{"compound": "amorphous InZnO_x (In/Zn = 1/2)", "system": "In atom (neighbours O at 2.12, 2.17, 2.18, 2.19 and 2.20 Å; nearest metal Zn at 2.87 Å; 2.19 Å from the defect) at an O vacancy (charge +1; the missing O was bonded to 3 In and 2 Zn; nearest metals Zn at 1.8 Å, In at 2.2 Å, In at 2.4 Å, Zn at 2.5 Å and In at 2.7 Å)", "method": "r²SCAN", "remark": "a learned potential made the glass; it may ionize in a larger cell; this form is never the stable one in HSE06", "net s spin on the atom (in its PAW sphere) [electrons]": 0.034, "net p spin on the atom (in its PAW sphere) [electrons]": 0.033, "net d spin on the atom (in its PAW sphere) [electrons]": 0.010}
{"compound": "gaseous c-C4H2F6", "system": "name: 1,1,2,2,3,3-hexafluorocyclobutane", "method": "ωB97X-D3(BJ)", "least positive Hirshfeld charge on one F atom [e]": -0.07, "most positive Hirshfeld charge on one F atom [e]": -0.06, "least positive Hirshfeld charge on one C atom that bears no H [e]": 0.11, "most positive Hirshfeld charge on one C atom that bears no H [e]": 0.12, "Hirshfeld charge on the CH2 group [e]": 0.06}
{"compound": "a free-standing (112) film of 8 cation layers cut from tetragonal (P42/nmc) ZrO2", "system": "indexed on a 3.6 × 3.6 × 5.2 Å cell, with 4 H2O taken up on each face per 37 Å² cell", "method": "r²SCAN+rVV10", "remark": "not checked against measurements; it may have no barrier to the lower form; only metastable", "spacing between cation layers 1 and 2 (counted from the surface, mean of both faces) [Å]": 1.833, "spacing between cation layers 2 and 3 (counted from the surface, mean of both faces) [Å]": 1.821, "spacing between cation layers 3 and 4 (counted from the surface, mean of both faces) [Å]": 1.837, "spacing between cation layers 4 and 5 (counted from the surface, mean of both faces) [Å]": 1.812}
{"compound": "4H-silicon carbide", "system": "Au_Si, 4H polytype, hexagonal (h) Si site, neutral, 3 unpaired electrons, 1e20 defects/cm³, averaged over directions", "method": "r²SCAN + T-matrix and Boltzmann transport", "remark": "this method missed its lab check; leaves out scattering by the defect's spin or reorientation", "reduction of the lattice thermal conductivity at 300 K [%]": 68, "added thermal resistivity at 300 K [m K/kW]": 4.9}